DFT-PBEsol predicts that MgZrRuAu (P4mm) has an elastic constant C13 of 109.8 GPa, an elastic constant C33 of 133.4 GPa, an elastic constant C44 of 56.16 GPa, a Drude plasma energy (mean over directions) of 4.755 eV, a Drude plasma energy (in the basal plane) of 4.339 eV and a Drude plasma energy (along c) of 5.494 eV.
DFT (LDA) gives orthorhombic Ga2Al2In3P7 (Imm2, no. 44) (remark: doubtful: it includes the strain energy of another functional's geometry) an energy of formation of -0.4 eV/atom.
PET-OMat-S (machine-learned potential) gives tetragonal La2ZnO4 (I4/mmm, no. 139) a volume of 15 Å³/atom.
DFT-HSE06 predicts that cubic BaCaAuAs (F-43m, no. 216) has a calculated band gap of 0.8 eV.
DFT-PBEsol predicts that monoclinic ordered Ga0.75In0.25As0.25Sb0.5P0.25 (Pm, no. 6) has an energy of formation of -0.2 eV/atom.
DFT-PBEsol gives orthorhombic ordered Mo0.5W0.5TiSi2 (Pmm2, no. 25) an elastic Debye temperature of 496.4 K.
WC predicts that rhombohedral ordered Ba0.5Ca0.5S (R-3m, no. 166) (+0.8% (0001) biaxial strain) has an energy relative to the unstrained cell of 0.964 meV/atom and a mean in-plane stress, positive in tension of 0.698 GPa.
vdW-DF2 gives trigonal ordered Ba0.5Sr0.5ZnSi0.5Sn0.5 (P3m1, no. 156) a density of states within about 0.2 eV of the Fermi level of 0.251 states/eV per atom.
r2SCAN+rVV10 gives rhombohedral Pb2Bi2STe4 (R3m, no. 160) a density of 7.559 g/cm³, a mean distance to the nearest neighbour of 3.008 Å, a lattice constant a of 4.365 Å, a lattice constant c of 54.92 Å and a mean distance from the Pb site to its 3 nearest neighbours of 2.910 Å.
BEEF-vdW predicts that ZrAgGa2 (P4/mmm) has a density of states within about 0.2 eV of the Fermi level of 0.375 states/eV per atom.
SevenNet-0 (machine-learned potential) predicts that BaMgAu2Sn (I-4m2) has a bulk modulus of 51 GPa.
optB88-vdW predicts that tetragonal TaWV2Ge2 (P4mm, no. 99) has a density of states within about 0.2 eV of the Fermi level of 0.733 states/eV per atom.
DD-RSH-CAM gives SnF3 (Fm-3m) a calculated band gap of 6.4 eV.
DFT-r2SCAN gives CoPd3 (Pm-3m) (remark: doubtful) a density of 11.03 g/cm³ and a mean distance to the nearest neighbour of 2.721 Å.
DFT (LDA) gives tetragonal PbSe (P4/nmm, no. 129) a lowest optical phonon at the zone centre (negative if imaginary) of 47.93 cm⁻¹.
PET-MAD-S 1.6 (machine-learned potential) predicts that orthorhombic ordered Sn0.5Ge0.5S0.5Se0.5 (Pmmn, no. 59) (1.5 GPa) (remark: doubtful: it relaxed to a cell whose proportions differ from the given one's by over 8%) has a volume of 24 Å³/atom.